Relaxed structures from a DFT study of Cu on Zn's site at the perfect screw dislocation in ZnSe (F-43m)

They can include metastable forms and reference structures, such as a clean host or a free molecule. Learned potentials proposed many of the starting structures, and made any amorphous part.

Carriers that the clean core traps (288 Se and 288 Zn atoms, charge -1), relaxed in r2SCAN:
576
Lattice="21.2817 -19.6264 2.0022 20.5827 19.6264 -2.0039 0 0 16.0278" pbc="T T T"
Zn 30.058 10.234 -0.957
Se 13.79 9.339 -0.815
Zn 13.805 6.884 -0.694
Se 27.722 9.468 -0.742
Zn 16.106 10.157 -0.653
Se 16.103 12.607 -0.659
Se 20.757 9.393 -0.563
Zn 23.064 10.238 -0.588
Zn 25.374 13.525 -0.626
Se 18.458 6.091 -0.521
Se 25.412 6.186 -0.539
Zn 20.761 6.94 -0.486
Se 23.063 12.691 -0.545
Zn 18.407 13.446 -0.543
Zn 25.419 3.743 -0.358
Se 18.39 15.896 -0.41
Zn 20.685 16.746 -0.368
Se 23.136 2.876 -0.271
Zn 18.482 3.639 -0.335
Se 20.605 19.194 -0.103
Se 20.954 -0.432 0.064
Zn 16.345 0.345 0.061
Zn 23.23 0.436 0.059
Se 14.083 -0.512 0.163
Se 27.823 -0.379 0.155
Zn 21.034 -2.88 0.329
Se 5.661 2.921 0.307
Se 25.705 -3.644 0.428
Zn 35.912 3.582 0.435
Zn 14.106 -2.932 0.54
Zn 28.035 -2.855 0.538
Se 33.61 2.724 0.646
Zn 7.931 3.798 0.582
Se 7.963 6.226 0.713
Se 30.399 -6.938 0.805
Zn 11.803 -6.17 0.909
Se 11.799 -3.732 0.936
Zn 31.243 6.937 0.905
Se 32.731 -3.732 1.029
Se 10.295 9.393 0.955
Se 31.227 9.392 1.01
Zn 32.735 -6.169 1.055
Zn 10.311 6.938 1.059
Se 9.467 -6.938 1.16
Zn 12.625 10.172 1.161
Se 12.678 2.724 1.318
Se 14.968 6.049 1.343
Se 28.895 6.226 1.252
Zn 26.551 10.276 1.282
Zn 14.934 13.42 1.334
Zn 7.103 -2.854 1.425
Zn 35.038 -2.931 1.424
Zn 28.863 3.798 1.383
Se 17.274 9.345 1.366
Se 24.24 9.441 1.408
Zn 19.582 10.189 1.436
Se 26.554 12.728 1.354
Se 4.774 -3.643 1.537
Zn 14.98 3.582 1.528
Se 21.938 6.14 1.528
Zn 17.277 6.89 1.461
Zn 24.238 6.991 1.466
Se 19.58 12.643 1.459
Zn 21.885 13.487 1.471
Se 21.864 15.94 1.615
Se 19.671 2.831 1.7
Se 26.593 2.92 1.659
Zn 21.96 3.692 1.711
Se 35.016 -0.512 1.8
Se 6.892 -0.377 1.812
Zn 37.278 0.345 1.902
Zn 2.298 0.436 1.905
Zn 19.789 0.39 2.041
Se 17.515 -0.474 2.087
Se 24.394 -0.395 2.096
Zn 12.789 0.288 2.072
Zn 26.651 0.499 2.107
Zn 8.997 0.633 2.24
Se 20.021 -16.795 2.268
Zn 22.31 -15.935 2.257
Zn 4.485 3.744 2.323
Se 22.287 -13.486 2.441
Se 22.213 -3.686 2.353
Zn 17.566 -2.919 2.366
Zn 24.516 -2.846 2.398
Se 37.122 2.779 2.385
Zn 17.627 -12.737 2.507
Zn 24.587 -12.635 2.502
Zn 19.931 -9.437 2.532
Se 19.929 -6.983 2.51
Zn 22.234 -6.14 2.497
Se 15.275 -3.763 2.535
Se 15.318 -13.578 2.626
Se 17.624 -10.281 2.603
Se 24.589 -10.185 2.56
Se 26.904 -6.898 2.614
Zn 15.283 -6.206 2.635
Se 29.238 -3.631 2.601
Se 9.142 3.007 2.61
Zn 26.901 -9.35 2.686
Se 31.71 -0.454 2.747
Zn 32.455 3.627 2.747
Zn 12.974 -9.455 2.808
Zn 29.233 -6.094 2.77
Se 12.967 -7.007 2.882
Se 32.409 6.086 2.862
Zn 10.649 -2.852 2.968
Zn 31.582 -2.853 3.006
Zn 30.058 10.234 3.05
Se 33.899 -7.007 3.089
Se 11.477 6.087 3.11
Zn 8.302 -6.094 3.201
Se 10.778 -0.452 3.228
Zn 11.524 3.627 3.225
Se 13.79 9.339 3.192
Zn 13.805 6.884 3.313
Zn 27.716 7.024 3.276
Se 27.722 9.468 3.265
Se 16.103 12.607 3.348
Se 36.207 -3.763 3.436
Se 8.306 -3.631 3.371
Se 30.074 3.006 3.362
Se 20.757 9.393 3.444
Zn 16.106 10.157 3.354
Zn 23.064 10.238 3.419
Zn 25.374 13.525 3.381
Se 18.458 6.092 3.486
Se 25.412 6.187 3.468
Zn 20.761 6.94 3.521
Se 23.063 12.691 3.462
Zn 18.407 13.446 3.464
Zn 38.499 -2.919 3.606
Zn 3.584 -2.847 3.573
Se 16.19 2.779 3.586
Zn 25.418 3.744 3.65
Se 18.39 15.896 3.597
Zn 20.685 16.746 3.639
Zn 29.93 0.633 3.735
Se 23.136 2.876 3.735
Zn 18.482 3.639 3.672
Se 38.447 -0.474 3.884
Se 3.463 -0.395 3.876
Zn 33.723 0.287 3.898
Zn 40.721 0.39 3.929
Zn 5.72 0.499 3.865
Se 20.605 19.194 3.904
Se 20.954 -0.432 4.071
Zn 16.345 0.345 4.068
Zn 23.229 0.436 4.068
Se 23.486 -16.75 4.24
Se 14.083 -0.512 4.17
Se 27.824 -0.378 4.159
Zn 18.832 -15.988 4.303
Zn 21.034 -2.88 4.336
Se 5.661 2.921 4.314
Se 18.739 -3.73 4.379
Se 25.706 -3.643 4.435
Zn 35.912 3.582 4.443
Se 18.808 -13.535 4.49
Se 25.762 -13.439 4.507
Zn 21.11 -12.686 4.455
Se 21.107 -10.233 4.532
Se 23.412 -6.935 4.513
Zn 18.756 -6.18 4.512
Zn 14.106 -2.932 4.547
Zn 28.035 -2.854 4.546
Zn 16.455 -9.47 4.621
Zn 23.413 -9.389 4.557
Se 16.452 -7.02 4.628
Zn 25.723 -6.101 4.594
Zn 7.931 3.798 4.589
Zn 14.154 -12.743 4.662
Zn 28.065 -12.602 4.699
Se 28.072 -10.159 4.71
Se 33.611 2.724 4.653
Se 7.963 6.226 4.72
Se 14.139 -10.288 4.784
Se 30.399 -6.938 4.812
Zn 30.407 -9.392 4.925
Zn 11.803 -6.17 4.916
Se 11.799 -3.732 4.943
Zn 31.243 6.937 4.913
Se 32.732 -3.734 5.037
Se 10.295 9.392 4.962
Se 31.227 9.392 5.017
Zn 32.735 -6.17 5.063
Zn 10.31 6.938 5.066
Se 9.467 -6.938 5.167
Zn 12.625 10.171 5.168
Se 12.678 2.724 5.325
Se 14.968 6.049 5.35
Se 28.895 6.225 5.259
Zn 26.552 10.276 5.289
Zn 14.934 13.42 5.341
Zn 7.103 -2.854 5.432
Zn 35.038 -2.932 5.431
Zn 28.863 3.797 5.39
Se 17.274 9.345 5.373
Se 24.239 9.441 5.415
Zn 19.581 10.189 5.443
Se 26.554 12.728 5.361
Se 4.774 -3.643 5.544
Zn 14.98 3.582 5.535
Se 21.938 6.14 5.535
Zn 17.277 6.89 5.468
Zn 24.238 6.991 5.473
Se 19.58 12.643 5.466
Zn 21.885 13.487 5.478
Se 21.864 15.94 5.622
Se 19.671 2.831 5.707
Se 26.593 2.92 5.666
Zn 21.96 3.692 5.718
Se 35.016 -0.512 5.808
Se 6.892 -0.377 5.819
Zn 37.278 0.345 5.91
Zn 2.298 0.436 5.912
Zn 19.788 0.39 6.048
Se 17.515 -0.474 6.094
Se 24.395 -0.395 6.103
Zn 12.789 0.288 6.08
Zn 26.652 0.499 6.114
Zn 8.997 0.633 6.247
Se 20.021 -16.795 6.275
Zn 22.31 -15.935 6.264
Zn 4.485 3.744 6.33
Se 22.287 -13.486 6.447
Se 22.213 -3.686 6.36
Zn 17.566 -2.919 6.373
Zn 24.516 -2.847 6.406
Se 37.122 2.779 6.392
Zn 17.627 -12.737 6.514
Zn 24.587 -12.635 6.509
Zn 19.931 -9.437 6.539
Se 19.929 -6.983 6.517
Zn 22.234 -6.14 6.504
Se 15.275 -3.764 6.542
Se 15.318 -13.578 6.633
Se 17.624 -10.281 6.61
Se 24.589 -10.185 6.567
Se 26.904 -6.898 6.621
Zn 15.283 -6.206 6.642
Se 29.238 -3.631 6.608
Se 9.142 3.007 6.617
Zn 26.901 -9.35 6.693
Zn 12.974 -9.455 6.815
Zn 29.233 -6.094 6.777
Se 31.71 -0.453 6.752
Zn 32.456 3.626 6.753
Se 12.967 -7.007 6.889
Se 32.41 6.086 6.869
Zn 10.649 -2.852 6.975
Zn 31.582 -2.852 7.012
Se 33.9 -7.007 7.096
Se 11.477 6.086 7.117
Zn 30.057 10.234 7.057
Zn 8.302 -6.094 7.208
Se 10.778 -0.452 7.234
Zn 11.524 3.627 7.232
Se 13.79 9.339 7.199
Zn 13.805 6.884 7.32
Zn 27.716 7.024 7.283
Se 27.722 9.467 7.272
Se 36.207 -3.764 7.443
Se 8.306 -3.631 7.378
Se 30.074 3.006 7.369
Zn 16.106 10.157 7.362
Zn 23.064 10.238 7.426
Se 16.103 12.607 7.355
Zn 25.374 13.525 7.388
Se 18.458 6.091 7.493
Se 25.412 6.186 7.475
Zn 20.761 6.94 7.528
Se 20.757 9.393 7.451
Se 23.063 12.691 7.469
Zn 18.407 13.446 7.471
Zn 38.499 -2.919 7.613
Zn 3.584 -2.846 7.58
Se 16.19 2.779 7.593
Se 18.39 15.896 7.604
Zn 20.685 16.746 7.646
Zn 29.931 0.633 7.742
Se 23.136 2.876 7.742
Zn 18.482 3.639 7.679
Zn 25.418 3.744 7.657
Se 38.448 -0.474 7.891
Se 3.463 -0.395 7.883
Zn 33.722 0.289 7.905
Zn 40.722 0.39 7.936
Zn 5.72 0.499 7.873
Se 20.605 19.194 7.912
Se 20.954 -0.432 8.078
Zn 16.345 0.345 8.075
Zn 23.23 0.436 8.074
Se 23.486 -16.75 8.246
Se 14.083 -0.512 8.177
Se 27.824 -0.377 8.167
Zn 18.832 -15.988 8.31
Zn 21.034 -2.88 8.343
Se 5.661 2.921 8.321
Se 18.739 -3.73 8.386
Se 25.706 -3.643 8.442
Zn 35.913 3.581 8.449
Se 18.808 -13.535 8.497
Se 25.762 -13.439 8.514
Zn 21.11 -12.686 8.462
Se 21.107 -10.233 8.538
Se 23.412 -6.935 8.52
Zn 18.757 -6.18 8.519
Zn 16.455 -9.47 8.628
Zn 23.413 -9.389 8.564
Se 16.452 -7.02 8.635
Zn 25.723 -6.101 8.601
Zn 14.105 -2.932 8.554
Zn 28.035 -2.853 8.553
Zn 7.931 3.798 8.596
Zn 14.155 -12.743 8.669
Zn 28.065 -12.602 8.706
Se 28.072 -10.159 8.717
Se 33.611 2.724 8.66
Se 7.963 6.226 8.727
Se 14.139 -10.288 8.791
Se 30.399 -6.938 8.819
Zn 30.407 -9.392 8.931
Zn 11.803 -6.17 8.923
Zn 31.243 6.937 8.919
Se 11.799 -3.733 8.95
Se 32.732 -3.733 9.043
Se 10.295 9.393 8.969
Se 31.227 9.392 9.024
Zn 32.735 -6.17 9.07
Zn 10.31 6.938 9.073
Se 9.467 -6.938 9.174
Zn 12.625 10.171 9.175
Se 12.678 2.724 9.332
Se 28.895 6.225 9.266
Zn 26.551 10.276 9.296
Zn 14.934 13.42 9.348
Zn 7.103 -2.854 9.439
Zn 35.038 -2.932 9.438
Zn 28.863 3.797 9.397
Se 14.968 6.049 9.357
Se 17.274 9.345 9.38
Se 24.239 9.441 9.422
Se 26.554 12.729 9.368
Zn 14.98 3.582 9.542
Se 21.938 6.14 9.542
Zn 17.277 6.89 9.475
Zn 24.238 6.991 9.48
Zn 19.582 10.189 9.45
Se 19.58 12.643 9.473
Zn 21.885 13.487 9.485
Se 4.774 -3.643 9.55
Se 21.864 15.94 9.629
Se 19.671 2.831 9.714
Se 26.593 2.92 9.673
Zn 21.96 3.691 9.724
Se 35.016 -0.512 9.815
Se 6.892 -0.377 9.826
Zn 37.278 0.346 9.917
Zn 2.298 0.436 9.919
Se 17.515 -0.474 10.101
Se 24.395 -0.395 10.11
Zn 12.789 0.287 10.086
Zn 19.789 0.39 10.055
Zn 26.652 0.499 10.121
Se 20.021 -16.795 10.282
Zn 22.31 -15.935 10.271
Zn 8.997 0.633 10.254
Zn 4.485 3.744 10.337
Se 22.213 -3.686 10.367
Zn 17.566 -2.919 10.379
Zn 24.516 -2.847 10.413
Se 37.122 2.779 10.399
Se 22.287 -13.486 10.454
Zn 17.627 -12.737 10.521
Zn 24.587 -12.635 10.516
Zn 19.931 -9.437 10.546
Se 19.929 -6.983 10.524
Zn 22.234 -6.14 10.511
Se 15.275 -3.764 10.549
Se 15.318 -13.578 10.639
Se 17.624 -10.281 10.617
Se 24.589 -10.185 10.574
Se 26.904 -6.898 10.628
Zn 15.283 -6.206 10.649
Se 29.238 -3.631 10.615
Se 9.142 3.007 10.624
Zn 26.901 -9.35 10.7
Zn 12.974 -9.455 10.822
Zn 29.233 -6.094 10.784
Se 31.709 -0.452 10.758
Zn 32.455 3.626 10.76
Se 12.967 -7.007 10.896
Se 32.41 6.086 10.876
Zn 10.649 -2.852 10.982
Zn 31.581 -2.851 11.018
Se 33.899 -7.007 11.103
Se 11.477 6.087 11.123
Zn 30.057 10.234 11.064
Zn 8.301 -6.094 11.215
Se 10.778 -0.452 11.242
Zn 11.524 3.627 11.239
Se 13.79 9.339 11.206
Zn 13.805 6.884 11.327
Zn 27.715 7.024 11.289
Se 27.722 9.468 11.279
Se 36.207 -3.764 11.45
Se 8.306 -3.631 11.384
Se 30.074 3.006 11.377
Zn 16.106 10.157 11.368
Zn 23.064 10.238 11.432
Se 16.103 12.607 11.362
Zn 25.374 13.525 11.395
Se 18.458 6.091 11.5
Se 25.412 6.186 11.482
Zn 20.761 6.94 11.535
Se 20.757 9.393 11.458
Se 23.063 12.691 11.476
Zn 18.407 13.446 11.478
Zn 38.499 -2.919 11.619
Zn 3.584 -2.847 11.587
Se 16.19 2.779 11.6
Se 18.39 15.896 11.611
Zn 29.931 0.633 11.75
Se 23.135 2.876 11.749
Zn 18.482 3.639 11.686
Zn 25.418 3.743 11.664
Zn 20.685 16.746 11.653
Se 38.447 -0.474 11.898
Se 3.463 -0.395 11.89
Zn 33.723 0.288 11.91
Zn 40.721 0.39 11.944
Zn 5.721 0.499 11.879
Se 20.605 19.194 11.918
Se 20.955 -0.432 12.085
Zn 16.345 0.345 12.082
Zn 23.23 0.436 12.081
Se 14.083 -0.512 12.184
Se 27.824 -0.378 12.174
Se 23.486 -16.75 12.253
Zn 18.832 -15.988 12.317
Zn 21.034 -2.88 12.35
Se 5.661 2.921 12.328
Se 18.739 -3.73 12.393
Se 25.706 -3.643 12.449
Se 18.808 -13.535 12.504
Se 25.762 -13.439 12.521
Zn 21.11 -12.686 12.468
Se 21.107 -10.233 12.545
Se 23.412 -6.935 12.527
Zn 18.757 -6.18 12.526
Zn 35.912 3.582 12.456
Zn 16.455 -9.47 12.635
Zn 23.413 -9.389 12.571
Se 16.452 -7.02 12.642
Zn 25.724 -6.101 12.608
Zn 14.105 -2.932 12.561
Zn 28.035 -2.854 12.561
Zn 7.931 3.798 12.603
Zn 14.155 -12.743 12.676
Zn 28.065 -12.602 12.713
Se 28.072 -10.159 12.723
Se 33.611 2.724 12.668
Se 7.963 6.226 12.734
Se 14.139 -10.288 12.797
Se 30.399 -6.938 12.825
Zn 30.407 -9.392 12.938
Zn 11.803 -6.17 12.93
Zn 31.243 6.938 12.926
Se 11.799 -3.733 12.957
Se 32.732 -3.732 13.049
Se 10.295 9.393 12.976
Se 31.227 9.393 13.031
Zn 32.735 -6.169 13.076
Zn 10.31 6.938 13.08
Se 9.467 -6.938 13.18
Zn 12.625 10.172 13.181
Se 12.678 2.724 13.339
Se 28.895 6.227 13.273
Zn 26.552 10.276 13.303
Zn 7.103 -2.854 13.446
Zn 35.038 -2.932 13.445
Zn 28.862 3.8 13.403
Se 14.968 6.049 13.364
Se 17.274 9.345 13.387
Se 24.24 9.441 13.429
Se 26.554 12.728 13.375
Zn 14.934 13.42 13.355
Zn 14.98 3.582 13.549
Se 21.938 6.14 13.549
Zn 17.277 6.89 13.482
Zn 24.238 6.991 13.486
Zn 19.582 10.189 13.457
Se 19.58 12.643 13.48
Zn 21.885 13.487 13.492
Se 4.774 -3.643 13.558
Se 21.864 15.94 13.636
Se 19.671 2.831 13.721
Se 26.593 2.92 13.68
Zn 21.96 3.692 13.732
Se 35.014 -0.512 13.822
Se 6.892 -0.377 13.833
Zn 37.275 0.345 13.924
Zn 2.298 0.436 13.926
Se 17.515 -0.474 14.108
Se 24.397 -0.394 14.116
Zn 12.789 0.288 14.093
Zn 19.788 0.39 14.062
Zn 26.656 0.498 14.129
Se 20.021 -16.795 14.289
Zn 22.31 -15.935 14.278
Zn 8.997 0.633 14.261
Zn 4.486 3.744 14.344
Se 22.213 -3.686 14.374
Zn 17.566 -2.919 14.386
Zn 24.516 -2.846 14.419
Se 37.122 2.779 14.406
Se 22.287 -13.486 14.461
Zn 17.627 -12.737 14.528
Zn 24.587 -12.635 14.523
Se 19.929 -6.983 14.531
Zn 22.234 -6.139 14.518
Se 15.318 -13.578 14.646
Se 17.624 -10.281 14.624
Se 24.589 -10.185 14.581
Zn 19.931 -9.437 14.553
Se 26.904 -6.898 14.635
Se 15.275 -3.764 14.556
Se 29.238 -3.631 14.621
Se 9.142 3.007 14.631
Zn 26.901 -9.35 14.707
Zn 15.283 -6.206 14.656
Zn 12.975 -9.455 14.829
Zn 29.233 -6.094 14.791
Se 31.708 -0.451 14.767
Zn 32.455 3.625 14.766
Se 12.967 -7.007 14.903
Se 32.41 6.086 14.883
Zn 10.649 -2.852 14.989
Zn 31.582 -2.851 15.025
Se 33.899 -7.007 15.11
Se 11.477 6.087 15.13
Zn 8.302 -6.094 15.222
Se 10.778 -0.452 15.248
Zn 11.524 3.627 15.246
Zn 27.715 7.024 15.297
Se 8.306 -3.631 15.391
Se 30.073 3.008 15.382
Se 36.207 -3.764 15.457
Zn 38.499 -2.919 15.627
Zn 3.584 -2.847 15.594
Se 16.19 2.779 15.607
Zn 29.925 0.637 15.753
Se 38.448 -0.474 15.904
Se 3.463 -0.395 15.897
Zn 33.72 0.289 15.919
Zn 5.72 0.499 15.886
Zn 40.721 0.39 15.95
Se 23.486 -16.75 16.26
Zn 18.832 -15.988 16.324
Se 18.739 -3.73 16.4
Se 18.808 -13.535 16.51
Se 25.762 -13.439 16.528
Zn 21.11 -12.686 16.475
Se 23.412 -6.935 16.534
Zn 18.756 -6.18 16.533
Se 21.107 -10.233 16.552
Zn 16.455 -9.47 16.642
Zn 23.413 -9.389 16.577
Se 16.452 -7.02 16.649
Zn 25.724 -6.102 16.615
Zn 14.155 -12.743 16.683
Zn 28.065 -12.602 16.72
Se 28.072 -10.158 16.73
Se 14.139 -10.288 16.804
Zn 30.407 -9.392 16.945
